| Crystal | Space group | Functional | Result | measured |
|---|---|---|---|---|
| ZnAl2GeSe6 | Cc | r2SCAN+rVV10 | density ρ 4.14 g/cm^3; formation energy with respect to competing phases 70 meV/atom; E_coh 3.65 eV atom⁻¹ | - |
| Sc2NbO5 | P1 | r²SCAN | density ρ 4.51 g/cm^3; formation energy with respect to competing phases 82 meV/atom; E_coh 6.99 eV atom⁻¹ | - |
| SrY2NiO5 | P212121 | r2SCAN+U | density ρ 5.41 g/cm^3; formation energy with respect to competing phases 147 meV/atom | - |
| Cu5FeAlRh5O13 | P3m1 | r2SCAN+U | density ρ 6.57 g/cm^3; formation energy with respect to competing phases 16 meV/atom | - |
| tetragonal Rh2RuO6 | P4_2/mnm, no. 136 | r²SCAN | density ρ 7.16 g/cm^3; formation energy with respect to competing phases -8 meV/atom; E_coh 4.87 eV atom⁻¹; electronic density of states at the Fermi level N(EF) 0.35 per eV per atom | - |
| triclinic NiW2O7 | P-1, no. 2 | r2SCAN+U+rVV10 | density ρ 8.01 g/cm^3; formation energy with respect to competing phases 25 meV/atom | - |
| Ag2MnV3S8 | P213 | r2SCAN+rVV10 | density ρ 4.37 g/cm^3; formation energy with respect to competing phases 10 meV/atom; E_coh 4.38 eV atom⁻¹; electronic density of states at the Fermi level N(EF) 0.46 per eV per atom | - |
| orthorhombic TmCrGe | Amm2, no. 38 | r²SCAN | density ρ 8.34 g/cm^3; electronic density of states at the Fermi level N(EF) 0.229 per eV per atom | - |
| Pd3InAs3 | Pm | r2SCAN+rVV10 | density ρ 8.64 g/cm^3; formation energy with respect to competing phases 56 meV/atom; E_coh 3.98 eV atom⁻¹; electronic density of states at the Fermi level N(EF) 0.29 per eV per atom | - |
| MnTi2F9 | P-3m1 | r²SCAN | density ρ 2.90 g/cm^3; formation energy with respect to competing phases 12 meV/atom; E_coh 5.19 eV atom⁻¹; electronic density of states at the Fermi level N(EF) 0.17 per eV per atom | - |
| orthorhombic bismuth trioxide | Pnma, no. 62 | r²SCAN | density ρ 10.10 g/cm^3; formation energy with respect to competing phases 110 meV/atom; E_coh 3.79 eV atom⁻¹ | Bi2O3 (P21/c): cohesive energy = 1735.6 kJ/mol (298 K, standard enthalpy of atomisation); Bi2O3 (α (bismite), P21/c): density = 9.371 g/cm³ (298 K, X-ray density) |
| orthorhombic Sr5GeAs2 | Pnma, no. 62 | r²SCAN | density ρ 3.99 g/cm^3; formation energy with respect to competing phases 13 meV/atom; E_coh 3.40 eV atom⁻¹ | - |